Simulation summary

According to HSE06, the F–Al complex (F_{O}–Al_{Y}) in cubic Y2O3 (lowest-energy configuration for each charge state) (remark: the supercell may bias an open shell's anisotropy; not checked against measurements) has a CTL (+1/0) referenced to the valence band edge, cell volume changed hydrostatically by -1.5% of 5.042 eV, a charge transition level ε(+1/0) relative to the VBM at -2% biaxial strain in the (001) plane, most favorable defect orientation of 5.033 eV, a defect level E(+1/0) − Ev in the most stable orientation, uniaxially stressed along [110] to -1% strain of 4.999 eV and a defect level E(+1/0) − Ev in the most stable orientation, uniaxially stressed along [110] to +1% strain of 4.989 eV.

At the r2SCAN with HSE06 band edges level, Ni in an interstitial position (Ni_{i}) in MgAl2O4 spinel [Fd-3m, cubic] (remark: a lower state may be missing) shows a zero-phonon line for hole capture in charge state +1 of 4.08 eV, a lattice relaxation energy for hole capture by the +1 charge state of 1.78 eV, a mean energy of the phonons coupled to hole capture by a centre of charge +1 of 61 meV, a Huang–Rhys factor (lower bound) for hole capture in the +1 charge state of 29.0, a classical energy barrier for hole capture by multiphonon emission at charge +1 of 0.74 eV and a PL FWHM (300 K, hole capture, initial charge +1) of 0.86 eV.